Simulation summary

Calculations on RbHgF5 (#12) with r2SCAN yield an average atomic basin volume of rubidium from Bader analysis of 25.9 Å3, an average atomic basin volume of mercury from Bader analysis of 14.2 Å3 and an average atomic basin volume of fluorine from Bader analysis of 16.3 Å3.
With r2SCAN, we obtain for BaCuMgF7 (#14) a minimum Cu–F interatomic distance of 1.85 Å, a minimum Mg–F interatomic distance of 1.89 Å and a minimum Ba–F interatomic distance of 2.58 Å.